parallel-stacked bilayer GaSe in the AbbA BccB configuration, anions in capital letters, lowest plane first, gate-doped equally from both sides, carrier distribution at 300 K, atoms not allowed to move by r2SCAN+rVV10 (remark: not checked against measurements) => share of the carriers on layer 1 from the bottom with 3×10¹³ holes per cm² 0.49, share of the carriers on layer 2 from the bottom with 3×10¹³ holes per cm² 0.51, share of the carriers on layer 1 from the bottom with 1×10¹³ holes per cm² 0.49, share of the carriers on layer 2 from the bottom with 1×10¹³ holes per cm² 0.51, share of the carriers on layer 1 from the bottom with 0.3×10¹³ holes per cm² 0.49, share of the carriers on layer 2 from the bottom with 0.3×10¹³ holes per cm² 0.51
3-layer WSe2 slab with the stacking sequence AbA BcB CaC, anions in capital letters, lowest plane first, gate-doped equally from both sides, carrier distribution at 300 K, atoms not allowed to move by DFT (LDA) (remark: not checked against measurements) => share of the carriers on layer 1 from the bottom with 3×10¹³ holes per cm² 0.17, share of the carriers on layer 2 from the bottom with 3×10¹³ holes per cm² 0.53, share of the carriers on layer 3 from the bottom with 3×10¹³ holes per cm² 0.30, share of the carriers on layer 1 from the bottom with 1×10¹³ holes per cm² 0.15, share of the carriers on layer 2 from the bottom with 1×10¹³ holes per cm² 0.56, share of the carriers on layer 3 from the bottom with 1×10¹³ holes per cm² 0.29
4-layer stack of H-MoTe2 in AbA BcB CaC AbA stacking, anions in capital letters, lowest plane first, gate-doped equally from both sides, carrier distribution at 300 K, atoms not allowed to move by rev-vdW-DF2 with spin-orbit coupling (remark: not checked against measurements) => share of the carriers on layer 1 from the bottom with 3×10¹³ holes per cm² 0.21, share of the carriers on layer 2 from the bottom with 3×10¹³ holes per cm² 0.13, share of the carriers on layer 3 from the bottom with 3×10¹³ holes per cm² 0.17, share of the carriers on layer 4 from the bottom with 3×10¹³ holes per cm² 0.49, share of the carriers on layer 1 from the bottom with 1×10¹³ holes per cm² 0.05, share of the carriers on layer 2 from the bottom with 1×10¹³ holes per cm² 0.12
a 3-layer stack of WS2 in AbA CaC AbA stacking, sites lettered from the bottom, anions in capitals, doped by two symmetric gates, carriers at 300 K, atoms held fixed by rev-vdW-DF2 with spin-orbit coupling (remark: not checked against measurements) => share of the carriers on layer 1 from the bottom with 3×10¹³ holes per cm² 0.26, share of the carriers on layer 2 from the bottom with 3×10¹³ holes per cm² 0.49, share of the carriers on layer 3 from the bottom with 3×10¹³ holes per cm² 0.26, share of the carriers on layer 1 from the bottom with 1×10¹³ holes per cm² 0.23, share of the carriers on layer 2 from the bottom with 1×10¹³ holes per cm² 0.53, share of the carriers on layer 3 from the bottom with 1×10¹³ holes per cm² 0.23
a parallel bilayer of MoSe2 on WSe2 in AbA CaC stacking, sites lettered from the bottom, anions in capitals, strained to a common lattice, doped by two symmetric gates, carriers at 300 K, atoms held fixed by DFT (LDA) (remark: not checked against measurements) => share of the carriers on layer 1 from the bottom with 3×10¹³ holes per cm² 0.58, share of the carriers on layer 2 from the bottom with 3×10¹³ holes per cm² 0.42, share of the carriers on layer 1 from the bottom with 1×10¹³ holes per cm² 0.58, share of the carriers on layer 2 from the bottom with 1×10¹³ holes per cm² 0.42, share of the carriers on layer 1 from the bottom with 0.3×10¹³ holes per cm² 0.58, share of the carriers on layer 2 from the bottom with 0.3×10¹³ holes per cm² 0.42
parallel-stacked bilayer WSi2N4 (AbBcBbA BcCaCcB), anions in capital letters, lowest plane first, gate-doped equally from both sides, carrier distribution at 300 K, atoms not allowed to move by DFT (LDA) (remark: not checked against measurements) => share of the carriers on layer 1 from the bottom with 3×10¹³ holes per cm² 0.60, share of the carriers on layer 2 from the bottom with 3×10¹³ holes per cm² 0.40, share of the carriers on layer 1 from the bottom with 1×10¹³ holes per cm² 0.74, share of the carriers on layer 2 from the bottom with 1×10¹³ holes per cm² 0.26, share of the carriers on layer 1 from the bottom with 0.3×10¹³ holes per cm² 0.87, share of the carriers on layer 2 from the bottom with 0.3×10¹³ holes per cm² 0.13
MoSe2 (4 ML, layer sequence AbA BcB AbA BcB), anions in capital letters, lowest plane first, gate-doped equally from both sides, carrier distribution at 300 K, atoms not allowed to move by rev-vdW-DF2 with spin-orbit coupling (remark: not checked against measurements) => share of the carriers on layer 1 from the bottom with 3×10¹³ holes per cm² 0.17, share of the carriers on layer 2 from the bottom with 3×10¹³ holes per cm² 0.34, share of the carriers on layer 3 from the bottom with 3×10¹³ holes per cm² 0.28, share of the carriers on layer 4 from the bottom with 3×10¹³ holes per cm² 0.21, share of the carriers on layer 1 from the bottom with 1×10¹³ holes per cm² 0.12, share of the carriers on layer 2 from the bottom with 1×10¹³ holes per cm² 0.41
AbA BcB-stacked Janus bilayer WSSe (S-W-Se/Se-W-S), anions in capital letters, lowest plane first, gate-doped equally from both sides, carrier distribution at 300 K, atoms not allowed to move by rev-vdW-DF2 with spin-orbit coupling (remark: not checked against measurements) => share of the carriers on layer 1 from the bottom with 3×10¹³ holes per cm² 0.44, share of the carriers on layer 2 from the bottom with 3×10¹³ holes per cm² 0.56, share of the carriers on layer 1 from the bottom with 1×10¹³ holes per cm² 0.36, share of the carriers on layer 2 from the bottom with 1×10¹³ holes per cm² 0.64, share of the carriers on layer 1 from the bottom with 0.3×10¹³ holes per cm² 0.26, share of the carriers on layer 2 from the bottom with 0.3×10¹³ holes per cm² 0.74
3L-MoS2 in the AbA-BcB-AbA configuration, anions in capital letters, lowest plane first, gate-doped equally from both sides, carrier distribution at 300 K, atoms not allowed to move by DFT (LDA) (remark: not checked against measurements) => share of the carriers on layer 1 from the bottom with 3×10¹³ holes per cm² 0.21, share of the carriers on layer 2 from the bottom with 3×10¹³ holes per cm² 0.57, share of the carriers on layer 3 from the bottom with 3×10¹³ holes per cm² 0.21, share of the carriers on layer 1 from the bottom with 1×10¹³ holes per cm² 0.20, share of the carriers on layer 2 from the bottom with 1×10¹³ holes per cm² 0.60, share of the carriers on layer 3 from the bottom with 1×10¹³ holes per cm² 0.20
AcBbA BcCaB-stacked bilayer In2S3 (α-In2Se3 structure) with the tetrahedral sides facing each other, anions in capital letters, lowest plane first, gate-doped equally from both sides, carrier distribution at 300 K, atoms not allowed to move by DFT (LDA) (remark: not checked against measurements) => share of the carriers on layer 1 from the bottom with 3×10¹³ holes per cm² 0.51, share of the carriers on layer 2 from the bottom with 3×10¹³ holes per cm² 0.49, share of the carriers on layer 1 from the bottom with 1×10¹³ holes per cm² 0.52, share of the carriers on layer 2 from the bottom with 1×10¹³ holes per cm² 0.48, share of the carriers on layer 1 from the bottom with 0.3×10¹³ holes per cm² 0.54, share of the carriers on layer 2 from the bottom with 0.3×10¹³ holes per cm² 0.46
AbA BcB-stacked Janus bilayer MoSSe (Se-Mo-S/S-Mo-Se), anions in capital letters, lowest plane first, gate-doped equally from both sides, carrier distribution at 300 K, atoms not allowed to move by DFT (LDA) (remark: not checked against measurements) => share of the carriers on layer 1 from the bottom with 3×10¹³ holes per cm² 0.47, share of the carriers on layer 2 from the bottom with 3×10¹³ holes per cm² 0.53, share of the carriers on layer 1 from the bottom with 1×10¹³ holes per cm² 0.47, share of the carriers on layer 2 from the bottom with 1×10¹³ holes per cm² 0.53, share of the carriers on layer 1 from the bottom with 0.3×10¹³ holes per cm² 0.47, share of the carriers on layer 2 from the bottom with 0.3×10¹³ holes per cm² 0.53
α-In2Se3/α-In2Se3 bilayer (top layer fourfold side up, bottom layer fourfold side down, stacking AbBcA BaCcB), anions in capital letters, lowest plane first, gate-doped equally from both sides, carrier distribution at 300 K, atoms not allowed to move by r2SCAN+rVV10 (remark: not checked against measurements) => share of the carriers on layer 1 from the bottom with 3×10¹³ holes per cm² 0.52, share of the carriers on layer 2 from the bottom with 3×10¹³ holes per cm² 0.48, share of the carriers on layer 1 from the bottom with 1×10¹³ holes per cm² 0.53, share of the carriers on layer 2 from the bottom with 1×10¹³ holes per cm² 0.47, share of the carriers on layer 1 from the bottom with 0.3×10¹³ holes per cm² 0.54, share of the carriers on layer 2 from the bottom with 0.3×10¹³ holes per cm² 0.46
antiparallel MoS2/WS2 van der Waals bilayer with stacking sequence AbA/BaB (bottom layer first), anions in capital letters, lowest plane first, strained to remove the lattice mismatch, gate-doped equally from both sides, carrier distribution at 300 K, atoms not allowed to move by DFT (LDA) (remark: not checked against measurements) => share of the carriers on layer 1 from the bottom with 3×10¹³ holes per cm² 0.46, share of the carriers on layer 2 from the bottom with 3×10¹³ holes per cm² 0.54, share of the carriers on layer 1 from the bottom with 1×10¹³ holes per cm² 0.45, share of the carriers on layer 2 from the bottom with 1×10¹³ holes per cm² 0.55, share of the carriers on layer 1 from the bottom with 0.3×10¹³ holes per cm² 0.45, share of the carriers on layer 2 from the bottom with 0.3×10¹³ holes per cm² 0.55